MgCdBr₄, two-dimensional (2D) nanosheet
functional: PET-OMAD-S (machine-learned potential)
lowest zone-center optical phonon frequency (negative if imaginary): 55.47 cm-1

Pb2HfSnO6 in Pmm2
functional: MACE-MPA-0 (machine-learned potential)
remark: without LO-TO splitting
highest Γ-point phonon frequency: 709 cm-1

AlW in P3m1, trigonal
functional: r2SCAN
ΔEf: 0.14 eV atom⁻¹

CaIn in Pm-3m, cubic
functional: PBE
Poisson's ratio from the Hill-averaged bulk and shear moduli: 0.243
longitudinal acoustic velocity (polycrystalline average): 3.709 km/s
transverse sound velocity vt of the polycrystalline aggregate: 2.161 km/s
Debye temperature (elastic): 231.4 K

KCuVN₂ in P-4m2, tetragonal, -1.5% (001) biaxial strain, out-of-plane dimension fixed
functional: PBEsol
remark: doubtful
spin polarization ratio near the Fermi energy: 8.21 %
maximum spin magnetic moment on a single atom: 0.634 Bohr magnetons

InGaAs₂ in P3m1, trigonal
functional: PBEsol
remark: doubtful
c44: 26.09 GPa
Poisson's ratio from the Hill-averaged bulk and shear moduli: 0.289
empirically estimated Vickers hardness: 4.482 GPa
longitudinal acoustic velocity (polycrystalline average): 4.275 km/s
transverse sound velocity vt of the polycrystalline aggregate: 2.330 km/s
Debye temperature (elastic): 263.3 K

Rb₄TiPtCl₁₂ in P-3m1, trigonal
functional: PBEsol
theoretical band gap: 1.80 eV

Sr₂SnPbO₆ in P4mm, tetragonal
functional: r2SCAN
remark: doubtful: it includes the strain energy of another functional's geometry
ΔEf: -2.17 eV atom⁻¹

NbRuCoAl in P4mm, tetragonal, uniaxially strained by +1% along [001]
functional: PBEsol
remark: without LO-TO splitting
highest Γ-point phonon frequency: 372 cm-1

MoSeTe in R3m, rhombohedral
functional: r²SCAN+rVV10
incompressibility: 45 GPa

V2HfMoO8 in Cmmm
functional: HSE06
magnetic moment: 0.33 μB per atom

W₂Se₃Te in P3m1, trigonal, (0001) biaxial strain, ε = +0.5%
functional: rev-vdW-DF2
strain along the (0001) plane normal: -0.232 %